Relaxed structures from a DFT study of an O vacancy near the interface of GeO2 on Ge(001)

They can include metastable forms and reference structures, such as a clean host or a free molecule. Learned potentials proposed many of the starting structures, and made any amorphous part.

A periodic cell (Ge124H6O62), relaxed in r2SCAN:
192
Lattice="11.3532 0 0 0 11.3532 0 0.4811 -0.3806 28.5721" pbc="T T T"
O 4.95 4.851 0.102
H 4.251 9.379 0.068
O 5.739 0.615 0.498
O 3.118 2.811 0.821
O 8.557 8.2 0.767
H 11.116 5.417 1.026
Ge 7.165 1.349 1.286
Ge 1.993 7.449 1.282
Ge 9.736 9.446 1.315
Ge 1.955 1.613 1.456
Ge 4.234 4.021 1.502
Ge 10.145 4.356 1.543
Ge 3.815 9.182 1.503
Ge 7.415 7.095 1.64
Ge 8.534 11.151 2.636
Ge 0.127 2.71 2.741
Ge 2.881 5.615 2.735
Ge 0.143 8.365 2.675
Ge 5.863 2.76 2.815
Ge 5.687 8.329 2.847
Ge 3.003 11.16 2.762
Ge 8.686 5.576 3.031
Ge 10.003 1.224 4.078
Ge 4.446 1.237 4.181
Ge 1.493 4.16 4.188
Ge 1.457 9.844 4.173
Ge 7.131 9.821 4.179
Ge 7.199 4.134 4.31
Ge 4.335 6.879 4.266
Ge 10.159 7.013 4.287
Ge 2.953 2.688 5.547
Ge 8.636 2.642 5.599
Ge 2.892 8.376 5.589
Ge 8.606 8.41 5.593
Ge 11.382 11.212 5.6
Ge 0.13 5.529 5.694
Ge 5.737 5.499 5.704
Ge 5.791 11.212 5.674
Ge 1.489 1.283 6.976
Ge 10.021 4.082 7.038
Ge 7.184 6.965 7.024
Ge 4.322 9.777 7.026
Ge 7.216 1.264 7.074
Ge 4.324 4.062 7.079
Ge 1.533 6.954 7.084
Ge 9.99 9.801 7.069
Ge 11.438 2.667 8.449
Ge 8.57 5.504 8.427
Ge 5.742 8.356 8.45
Ge 2.885 11.201 8.411
Ge 5.764 2.659 8.479
Ge 2.924 5.508 8.498
Ge 11.415 8.348 8.467
Ge 8.587 11.197 8.519
Ge 4.301 1.242 9.856
Ge 10.028 1.264 9.91
Ge 1.481 4.075 9.892
Ge 7.17 4.101 9.888
Ge 4.344 6.939 9.907
Ge 9.971 6.907 9.864
Ge 1.496 9.776 9.863
Ge 7.139 9.755 9.903
Ge 2.903 2.648 11.306
Ge 8.595 2.692 11.313
Ge 5.746 5.503 11.316
Ge 11.375 5.476 11.276
Ge 8.557 8.313 11.305
Ge 2.9 8.365 11.311
Ge 5.663 11.154 11.284
Ge 11.435 11.159 11.301
Ge 7.095 1.244 12.623
Ge 1.514 1.186 12.733
Ge 4.293 4.103 12.723
Ge 1.413 6.929 12.654
Ge 10.007 9.725 12.697
Ge 10.014 4.083 12.785
Ge 7.145 6.902 12.761
Ge 4.283 9.776 12.803
Ge 8.509 11.153 13.984
Ge 5.705 2.63 14.086
Ge 11.466 2.588 14.136
Ge 2.797 5.531 14.075
Ge 8.588 5.524 14.201
Ge 5.708 8.326 14.181
Ge 11.397 8.294 14.164
Ge 2.828 11.141 14.297
Ge 9.961 1.104 15.416
Ge 7.153 4.01 15.488
Ge 1.485 4.069 15.546
Ge 4.114 7.001 15.535
Ge 7.223 9.728 15.516
Ge 4.339 1.241 15.603
Ge 10.001 6.93 15.686
Ge 1.366 9.656 15.745
Ge 5.527 5.391 16.613
Ge 5.879 -0.154 16.848
Ge 8.828 2.749 16.778
Ge 3.239 3.022 16.931
Ge 11.201 5.214 16.944
Ge 10.761 10.666 16.882
Ge 8.94 8.744 17.033
O 9.849 4.107 17.225
Ge 2.865 8.362 17.278
O 4.493 4.19 17.409
H 6.748 0.707 17.766
O 6.381 6.46 17.756
O 11.204 0.244 18.329
H 0.38 5.51 18.327
Ge 4.551 9.853 18.338
O 8.609 1.994 18.38
O 2.593 2.635 18.532
O 2.127 7.275 18.539
O 8.192 8.244 18.745
Ge 6.578 7.448 19.158
O 3.992 -0.103 19.28
O 7.154 4.003 19.408
O 10.734 7.557 19.44
O 5.488 8.779 19.425
O 1.36 9.629 19.597
Ge 8.575 3.014 19.798
Ge 1.046 7.914 19.793
Ge 11.42 10.79 19.869
O 10.092 3.856 20.035
Ge 2.971 3.281 20.113
O 4.249 4.497 20.121
O 9.928 10.043 20.337
Ge 5.947 4.67 20.504
Ge 9.365 8.309 20.474
O 6.369 6.39 20.564
O 1.547 4.107 20.698
Ge 4.181 0.442 20.922
O 0.736 0.626 20.947
O 3.298 1.926 21.167
O 5.85 0.87 21.266
O 8.287 2.099 21.256
Ge 11.277 3.914 21.324
O 1.353 7.566 21.496
O 3.674 10.425 21.875
O 6.156 3.81 22.021
Ge 6.737 2.149 22.077
O 10.965 5.389 22.187
O 11.017 2.65 22.486
Ge 11.7 1.048 22.592
O 5.782 8.511 22.564
Ge 0.535 6.726 22.805
O 10.589 -0.132 23.205
Ge 4.54 9.629 23.158
O 1.74 1.08 23.644
O 7.813 6.529 23.688
O 10.576 7.581 23.658
O 6.948 1.806 23.763
O 3.633 3.134 23.846
Ge 6.239 7.315 23.785
O 1.832 6.305 23.912
O 4.798 6.279 23.994
O 3.331 8.748 24.073
O 5.169 10.946 24.118
H 4.088 3.833 24.331
O 8.106 10.613 24.276
Ge 3.29 7.062 24.55
Ge 6.706 0.266 24.555
Ge 9.337 6.76 24.628
Ge 9.716 -0.15 24.728
Ge 2.303 2.374 24.674
O 0.997 3.513 24.894
O 10.085 5.25 25.111
O 6.213 8.385 25.181
H 9.709 1.192 25.433
O 10.316 9.894 25.71
Ge 11.288 4.332 25.996
O 8.829 7.606 26.09
O 2.889 1.65 26.156
O 6.635 0.651 26.262
O 3.164 6.838 26.287
O 1.639 10.347 26.34
Ge 7.189 8.021 26.574
O 10.421 3.049 26.832
O 0.517 7.815 26.805
Ge 11.536 9.527 26.875
Ge 2.722 0.165 27.041
O 0.929 5.172 27.178
O 6.417 6.601 27.232
O 4.273 10.717 27.244
Ge 1.773 6.716 27.386
Ge 6.001 10.925 27.471
O 8.065 4.303 27.644
O 6.979 9.446 27.569
Ge 9.341 3.228 28.218
Ge 6.917 5.398 28.416
O 1.875 0.496 28.534
O 8.635 1.635 28.539
O 10.911 9.888 28.477

A periodic cell (Ge124H6O62, charge +2), relaxed in r2SCAN:
192
Lattice="11.3532 0 0 0 11.3532 0 0.4811 -0.3806 28.5721" pbc="T T T"
H 4.29 9.307 0.046
O 4.954 4.865 0.091
O 5.746 0.6 0.58
O 3.128 2.822 0.825
O 8.554 8.211 0.778
H 11.123 5.429 1.01
Ge 7.181 1.368 1.293
Ge 1.989 7.439 1.274
Ge 9.735 9.465 1.278
Ge 1.953 1.629 1.439
Ge 4.246 4.036 1.482
Ge 10.147 4.366 1.512
Ge 3.825 9.164 1.475
Ge 7.42 7.092 1.627
Ge 8.565 11.176 2.638
Ge 0.133 2.738 2.731
Ge 2.894 5.635 2.739
Ge 0.159 8.388 2.659
Ge 3.031 11.164 2.724
Ge 5.882 2.787 2.821
Ge 5.7 8.343 2.838
Ge 8.707 5.586 3.019
Ge 4.463 1.25 4.143
Ge 10.029 1.248 4.067
Ge 7.149 9.843 4.146
Ge 1.481 9.868 4.142
Ge 1.507 4.177 4.162
Ge 7.22 4.162 4.303
Ge 4.359 6.896 4.254
Ge 10.176 7.036 4.25
Ge 2.972 2.707 5.528
Ge 8.664 2.668 5.599
Ge 2.914 8.402 5.579
Ge 8.628 8.435 5.572
Ge 11.417 11.238 5.587
Ge 5.761 5.53 5.707
Ge 0.157 5.562 5.677
Ge 5.813 11.233 5.657
Ge 1.52 1.309 6.954
Ge 7.236 1.287 7.047
Ge 4.34 4.083 7.047
Ge 10.057 4.118 7.015
Ge 7.219 7 7.001
Ge 4.353 9.802 7.001
Ge 10.017 9.826 7.029
Ge 1.561 6.975 7.059
Ge 11.477 2.698 8.441
Ge 8.608 5.547 8.418
Ge 5.786 8.394 8.442
Ge 11.442 8.379 8.445
Ge 2.922 11.235 8.403
Ge 5.779 2.689 8.461
Ge 2.951 5.528 8.489
Ge 8.623 11.223 8.499
Ge 4.33 1.278 9.845
Ge 7.194 4.135 9.836
Ge 10.006 6.956 9.844
Ge 1.531 9.798 9.817
Ge 10.062 1.291 9.875
Ge 1.511 4.101 9.888
Ge 4.394 6.958 9.86
Ge 7.178 9.806 9.888
Ge 5.723 -0.126 11.294
Ge 2.939 2.676 11.331
Ge 8.606 2.725 11.267
Ge 5.791 5.531 11.299
Ge 11.399 5.515 11.276
Ge 2.961 8.393 11.257
Ge 8.603 8.372 11.308
Ge 11.474 11.179 11.272
Ge 7.152 1.319 12.646
Ge 1.497 6.963 12.583
Ge 1.535 1.186 12.716
Ge 4.366 4.126 12.72
Ge 9.983 4.116 12.731
Ge 7.185 6.947 12.722
Ge 4.334 9.806 12.735
Ge 10.052 9.791 12.695
Ge 8.556 -0.119 14.03
Ge 2.85 5.554 14.044
Ge 11.402 2.587 14.06
Ge 11.498 8.327 14.085
Ge 5.777 8.396 14.141
Ge 5.785 2.709 14.175
Ge 8.597 5.574 14.204
Ge 2.925 11.154 14.27
Ge 1.474 4.022 15.357
Ge 9.965 1.213 15.505
Ge 4.18 7.066 15.453
Ge 7.308 9.738 15.503
Ge 4.446 1.202 15.606
Ge 7.168 4.16 15.629
Ge 10.119 6.96 15.551
Ge 1.397 9.723 15.686
Ge 3.088 2.883 16.813
Ge 11.35 5.258 16.822
Ge 5.37 5.436 16.766
Ge 6.027 -0.142 16.919
Ge 8.877 2.931 16.919
Ge 9.145 8.782 16.898
Ge 10.81 10.706 16.852
O 4.116 4.272 17.149
Ge 3.034 8.526 17.16
O 10.06 4.159 17.321
H 6.908 0.793 17.748
H 0.753 5.628 18.078
O 5.604 6.364 18.261
O 11.127 0.077 18.428
O 2.341 2.437 18.351
Ge 4.593 9.981 18.424
O 8.368 2.367 18.513
O 8.64 8.307 18.481
O 2.86 7.279 18.946
O 3.973 0.014 19.305
O 11.214 7.223 19.305
Ge 4.649 7.138 19.494
O 1.525 9.515 19.512
O 5.153 8.799 19.642
O 4.324 3.762 19.754
O 7.106 4.503 19.826
Ge 1.332 7.825 19.945
Ge 11.459 10.535 19.909
Ge 2.767 2.994 19.96
Ge 8.413 3.32 19.994
O 9.983 4.05 20.142
Ge 9.502 7.862 20.092
O 1.501 4.077 20.488
O 10.194 9.544 20.5
Ge 5.569 4.549 20.681
O 4.952 6.192 20.926
O 0.698 0.403 20.984
Ge 4.057 0.404 21.011
O 2.978 1.764 21.177
O 8.095 2.26 21.338
Ge 11.294 3.958 21.295
O 5.699 0.879 21.388
O 1.539 7.591 21.669
O 3.62 10.333 21.906
Ge 6.576 2.155 22.204
O 5.807 3.74 22.208
O 11.126 5.38 22.263
O 11.064 2.618 22.36
Ge 11.599 0.972 22.559
O 5.761 8.486 22.621
Ge 0.614 6.739 22.921
O 10.319 -0.031 23.147
Ge 4.518 9.601 23.214
O 1.548 0.937 23.729
O 7.825 6.553 23.741
O 10.615 7.577 23.708
O 3.537 2.932 23.763
O 6.928 1.776 23.852
Ge 6.243 7.321 23.86
O 1.857 6.29 24.075
O 4.829 6.267 24.125
H 4.009 3.653 24.197
O 3.331 8.73 24.159
O 5.113 10.948 24.153
O 8.035 10.562 24.452
Ge 6.647 0.245 24.643
Ge 2.205 2.261 24.658
Ge 9.357 6.781 24.668
Ge 3.329 7.056 24.666
Ge 9.662 -0.159 24.764
O 0.971 3.483 24.868
O 10.077 5.26 25.165
O 6.211 8.422 25.234
H 9.691 1.133 25.554
O 10.436 9.859 25.581
Ge 11.297 4.314 25.988
O 2.828 1.58 26.146
O 8.852 7.651 26.124
O 6.541 0.681 26.336
O 3.189 6.882 26.41
O 1.709 10.196 26.44
Ge 7.213 8.063 26.606
O 10.429 3.029 26.831
O 11.8 7.75 26.891
Ge 11.523 9.477 26.856
Ge 2.698 0.121 27.072
O 0.969 5.115 27.178
O 6.434 6.631 27.246
Ge 1.749 6.682 27.412
O 4.25 10.72 27.384
Ge 5.981 10.927 27.545
O 8.066 4.304 27.631
O 6.993 9.469 27.628
Ge 9.339 3.225 28.193
Ge 6.926 5.405 28.396
O 10.822 9.911 28.415
O 1.825 0.523 28.541
O 8.626 1.638 28.531

A periodic cell (Ge124H6O62, charge +2), relaxed in r2SCAN:
192
Lattice="11.3532 0 0 0 11.3532 0 0.4811 -0.3806 28.5721" pbc="T T T"
H 4.372 9.283 0.044
O 5.015 4.82 0.108
O 5.8 0.552 0.582
O 3.165 2.825 0.833
O 8.581 8.234 0.793
H 11.158 5.43 1.005
Ge 2.039 7.425 1.241
Ge 7.213 1.367 1.287
Ge 9.77 9.475 1.295
Ge 1.968 1.646 1.43
Ge 4.287 4.025 1.505
Ge 10.184 4.362 1.497
Ge 3.871 9.163 1.463
Ge 7.454 7.106 1.636
Ge 0.211 8.386 2.643
Ge 8.613 11.197 2.647
Ge 0.176 2.758 2.745
Ge 2.944 5.646 2.744
Ge 3.063 11.17 2.697
Ge 5.924 2.78 2.833
Ge 5.741 8.358 2.848
Ge 8.751 5.59 3.01
Ge 4.494 1.251 4.142
Ge 10.077 1.267 4.077
Ge 1.529 9.875 4.132
Ge 1.555 4.199 4.174
Ge 10.222 7.043 4.243
Ge 7.193 9.864 4.15
Ge 7.268 4.17 4.302
Ge 4.407 6.911 4.264
Ge 3.026 2.728 5.536
Ge 8.716 2.689 5.607
Ge 2.965 8.424 5.583
Ge 8.683 8.458 5.568
Ge 0.12 11.254 5.587
Ge 5.821 5.548 5.712
Ge 0.209 5.589 5.687
Ge 5.859 11.252 5.664
Ge 1.572 1.333 6.96
Ge 10.111 4.141 7.023
Ge 7.278 7.028 7.004
Ge 4.405 9.821 7.012
Ge 10.07 9.851 7.033
Ge 7.288 1.31 7.052
Ge 4.402 4.107 7.06
Ge 1.613 7.009 7.071
Ge 2.98 -0.088 8.41
Ge 8.679 5.587 8.424
Ge 8.683 -0.1 8.508
Ge 0.186 2.733 8.453
Ge 5.85 2.717 8.478
Ge 3.016 5.566 8.497
Ge 0.147 8.42 8.463
Ge 5.845 8.418 8.454
Ge 7.266 4.185 9.842
Ge 1.588 9.844 9.837
Ge 4.393 1.304 9.851
Ge 10.127 1.324 9.886
Ge 1.58 4.145 9.895
Ge 4.451 6.996 9.888
Ge 10.081 6.987 9.865
Ge 7.24 9.834 9.898
Ge 0.197 -0.118 11.306
Ge 5.774 -0.108 11.306
Ge 3.012 2.722 11.328
Ge 8.703 2.798 11.269
Ge 5.854 5.559 11.322
Ge 11.506 5.578 11.309
Ge 3.017 8.447 11.287
Ge 8.664 8.396 11.319
Ge 7.2 1.402 12.582
Ge 1.63 1.259 12.74
Ge 4.418 4.16 12.745
Ge 1.595 7.02 12.665
Ge 7.239 6.982 12.743
Ge 10.137 9.801 12.694
Ge 10.112 4.168 12.752
Ge 4.376 9.85 12.785
Ge 8.624 -0.035 13.902
Ge 11.578 2.702 14.127
Ge 2.977 5.615 14.136
Ge 5.838 2.724 14.17
Ge 8.695 5.611 14.191
Ge 0.239 8.394 14.173
Ge 5.774 8.376 14.176
Ge 2.986 -0.105 14.324
Ge 7.301 9.873 15.321
Ge 10.067 1.241 15.368
Ge 1.629 4.14 15.537
Ge 7.245 4.184 15.551
Ge 10.186 6.974 15.603
Ge 4.521 1.272 15.693
Ge 4.262 7.059 15.661
Ge 1.547 9.797 15.774
Ge 9.152 8.959 16.589
Ge 8.899 2.851 16.767
Ge 10.857 10.785 16.784
Ge 5.683 5.51 16.92
Ge 6.001 11.1 16.941
Ge 3.361 3.079 16.976
Ge 11.332 5.254 16.963
O 10.036 4.096 17.232
Ge 2.891 8.388 17.363
O 4.547 4.285 17.526
H 6.886 0.584 17.862
O 6.43 6.466 18.213
O 8.352 8.872 18.165
O 8.451 2.119 18.311
O 10.677 0.151 18.404
H 0.496 5.488 18.36
O 2.577 2.598 18.478
O 1.916 7.345 18.492
Ge 4.688 9.704 18.468
O 3.967 -0.245 19.275
O 10.454 7.363 19.366
O 0.912 9.606 19.524
O 6.909 3.963 19.573
Ge 0.763 7.882 19.737
Ge 8.956 8.291 19.725
O 5.554 8.742 19.69
Ge 8.365 2.992 19.819
Ge 6.596 7.321 19.755
Ge 10.942 10.687 19.93
Ge 2.764 3.111 20.145
O 9.839 3.882 20.075
O 4.039 4.301 20.313
O 9.578 9.745 20.546
O 1.305 3.935 20.612
Ge 5.71 4.489 20.756
Ge 4.022 0.299 20.93
O 11.572 0.541 20.988
O 6.015 6.204 21.013
O 2.963 1.668 21.1
O 8.139 1.905 21.163
O 5.672 0.74 21.308
Ge 11.065 3.874 21.324
O 1.155 7.522 21.401
O 3.528 10.296 21.895
Ge 6.664 1.926 22.114
O 10.816 5.377 22.142
O 6.019 3.557 22.202
O 10.779 2.671 22.538
Ge 11.299 1.013 22.646
O 5.714 8.468 22.571
Ge 0.384 6.708 22.76
Ge 4.435 9.538 23.173
O 10.078 -0.041 23.256
O 3.442 2.852 23.632
O 10.428 7.567 23.594
O 1.351 0.936 23.684
O 7.049 1.518 23.747
O 7.714 6.459 23.66
Ge 6.114 7.194 23.738
O 1.692 6.269 23.842
O 4.662 6.163 23.888
H 3.94 3.562 24.056
O 3.221 8.648 24.06
O 5.035 10.853 24.161
Ge 3.179 6.957 24.491
Ge 2.121 2.227 24.581
Ge 9.234 6.731 24.599
O 7.929 10.34 24.64
Ge 6.583 0.106 24.651
O 0.983 3.527 24.841
Ge 9.534 -0.297 24.902
O 10.044 5.257 25.101
O 6.004 8.221 25.169
O 10.478 9.752 25.563
H 9.523 0.954 25.753
Ge 11.247 4.304 25.944
O 2.796 1.535 26.041
O 8.719 7.612 26.036
O 3.086 6.72 26.229
O 6.43 0.691 26.298
Ge 7.076 8.015 26.515
O 1.715 10.172 26.478
O 10.389 3.004 26.769
O 11.797 7.72 26.937
Ge 11.536 9.441 26.882
Ge 2.657 0.151 27.072
O 0.879 5.087 27.178
O 6.366 6.619 27.292
Ge 1.745 6.615 27.373
O 6.899 9.452 27.498
O 4.196 10.781 27.49
Ge 5.938 10.939 27.544
O 8.119 4.357 27.627
Ge 9.358 3.23 28.174
Ge 6.95 5.413 28.415
O 10.822 9.926 28.416
O 1.776 0.639 28.509
O 8.607 1.659 28.503

A periodic cell (Ge124H6O62, charge -1, net moment 1 μB), relaxed in r2SCAN:
192
Lattice="11.3532 0 0 0 11.3532 0 0.4811 -0.3806 28.5721" pbc="T T T"
O 4.997 4.817 0.132
H 4.355 9.293 0.061
O 5.899 0.365 0.52
O 3.151 2.809 0.844
O 8.583 8.249 0.781
H 11.145 5.406 1
Ge 7.218 1.308 1.262
Ge 2.048 7.413 1.251
Ge 9.781 9.473 1.315
Ge 1.953 1.64 1.469
Ge 4.276 4.011 1.531
Ge 10.17 4.347 1.51
Ge 3.858 9.168 1.483
Ge 7.431 7.123 1.593
Ge 0.203 8.366 2.639
Ge 3.035 11.162 2.72
Ge 8.614 11.183 2.657
Ge 5.911 2.732 2.8
Ge 0.163 2.752 2.768
Ge 2.941 5.627 2.753
Ge 5.731 8.35 2.846
Ge 8.709 5.593 2.983
Ge 10.062 1.26 4.104
Ge 4.476 1.239 4.165
Ge 1.538 4.198 4.203
Ge 10.191 7.031 4.247
Ge 1.507 9.854 4.153
Ge 7.181 9.853 4.171
Ge 7.245 4.145 4.285
Ge 4.394 6.905 4.277
Ge 3.006 2.717 5.542
Ge 8.689 2.687 5.606
Ge 2.95 8.411 5.59
Ge 8.665 8.447 5.573
Ge 0.101 11.241 5.599
Ge 5.804 5.524 5.703
Ge 0.174 5.58 5.689
Ge 5.84 11.243 5.669
Ge 1.552 1.323 6.983
Ge 10.078 4.134 7.044
Ge 7.254 7.013 7.018
Ge 4.381 9.815 7.032
Ge 7.265 1.308 7.07
Ge 4.38 4.097 7.076
Ge 1.585 7.001 7.083
Ge 10.049 9.84 7.058
Ge 2.959 -0.097 8.42
Ge 8.647 5.574 8.435
Ge 8.655 -0.101 8.509
Ge 0.154 2.726 8.455
Ge 5.826 2.709 8.485
Ge 2.987 5.559 8.495
Ge 5.818 8.409 8.456
Ge 11.48 8.408 8.468
Ge 4.368 1.3 9.875
Ge 10.092 1.325 9.909
Ge 1.548 4.14 9.909
Ge 7.235 4.176 9.874
Ge 4.425 6.983 9.903
Ge 10.05 6.979 9.883
Ge 1.565 9.834 9.862
Ge 7.21 9.834 9.913
Ge 5.75 -0.109 11.318
Ge 11.515 -0.121 11.298
Ge 2.984 2.725 11.325
Ge 8.666 2.788 11.295
Ge 5.821 5.555 11.335
Ge 11.467 5.565 11.309
Ge 2.995 8.429 11.292
Ge 8.63 8.394 11.314
Ge 7.156 1.405 12.642
Ge 1.589 1.265 12.739
Ge 1.555 7.006 12.677
Ge 10.085 9.816 12.7
Ge 4.378 4.162 12.772
Ge 10.067 4.175 12.786
Ge 7.219 6.978 12.766
Ge 4.367 9.826 12.801
Ge 8.584 -0.048 13.935
Ge 11.532 2.692 14.116
Ge 2.935 5.612 14.143
Ge 11.529 8.393 14.139
Ge 5.789 2.753 14.21
Ge 8.659 5.627 14.226
Ge 5.78 8.378 14.202
Ge 2.946 -0.129 14.275
Ge 10.018 1.254 15.399
Ge 7.314 9.855 15.412
Ge 1.57 4.128 15.543
Ge 7.187 4.233 15.63
Ge 10.15 7.023 15.639
Ge 4.444 1.246 15.673
Ge 4.253 7.047 15.667
Ge 1.492 9.783 15.715
Ge 8.861 2.891 16.778
Ge 9.14 8.964 16.769
Ge 10.881 10.814 16.783
Ge 5.959 -0.215 16.93
Ge 11.296 5.284 16.944
Ge 3.256 3 16.954
Ge 5.567 5.503 17.027
O 9.957 4.174 17.262
Ge 2.903 8.439 17.272
O 4.55 4.105 17.426
H 6.823 0.67 17.826
O 11.093 0.314 18.335
O 8.418 2.168 18.342
H 0.499 5.543 18.325
O 8.341 8.704 18.325
Ge 4.594 9.794 18.431
O 2.506 2.624 18.518
O 2.059 7.376 18.483
O 5.876 6.304 18.567
O 10.66 7.587 19.243
O 3.917 -0.135 19.265
O 1.225 9.7 19.611
O 7.099 4.159 19.745
Ge 0.94 7.975 19.722
O 5.305 8.8 19.694
Ge 8.45 3.032 19.857
Ge 6.476 7.441 19.858
Ge 9.148 8.394 19.945
Ge 11.26 10.836 19.868
O 10.027 3.746 20.041
Ge 2.858 3.145 20.151
O 4.149 4.327 20.214
O 9.798 10.045 20.361
O 1.452 3.973 20.766
Ge 5.761 4.535 20.839
Ge 4.08 0.307 20.938
O 0.493 0.676 20.991
O 3.173 1.772 21.171
O 8.191 1.937 21.19
O 5.768 0.626 21.32
Ge 11.169 3.852 21.355
O 5.954 6.216 21.363
O 1.224 7.537 21.402
O 3.524 10.375 21.962
Ge 6.696 1.883 22.097
O 10.83 5.378 22.095
O 5.965 3.465 22.208
O 5.668 8.484 22.41
O 10.848 2.667 22.589
Ge 11.451 1.028 22.652
Ge 11.73 6.73 22.713
O 10.283 -0.119 23.215
Ge 4.459 9.512 23.163
Ge 6.046 6.973 23.3
O 7.713 6.318 23.464
O 10.381 7.564 23.509
O 1.464 0.992 23.744
O 7.082 1.496 23.739
O 3.524 2.942 23.736
O 4.523 6.053 23.688
O 1.618 6.306 23.874
H 3.867 3.802 24.011
O 3.219 8.627 24.024
O 5.094 10.76 24.223
Ge 9.167 6.67 24.445
Ge 3.172 6.93 24.435
O 8 10.321 24.516
Ge 6.644 0.067 24.624
Ge 2.18 2.314 24.637
Ge 9.604 11.019 24.82
O 1.006 3.584 24.858
O 5.938 7.946 24.857
O 10.026 5.239 25.022
H 9.571 0.947 25.629
O 10.434 9.709 25.606
Ge 11.221 4.341 25.925
O 8.613 7.531 25.877
O 2.812 1.636 26.124
O 3.106 6.677 26.182
O 6.508 0.632 26.28
Ge 6.927 7.859 26.259
O 1.664 10.302 26.418
O 10.379 3.031 26.756
O 0.525 7.774 26.943
Ge 11.551 9.477 26.895
Ge 2.648 0.212 27.092
O 0.828 5.139 27.171
O 6.288 6.505 27.165
O 6.714 9.301 27.24
Ge 1.784 6.619 27.358
O 4.182 10.821 27.481
Ge 5.932 10.857 27.473
O 8.1 4.332 27.639
Ge 9.354 3.218 28.178
Ge 6.916 5.415 28.373
O 10.846 9.939 28.439
O 1.76 0.632 28.543
O 8.613 1.638 28.488
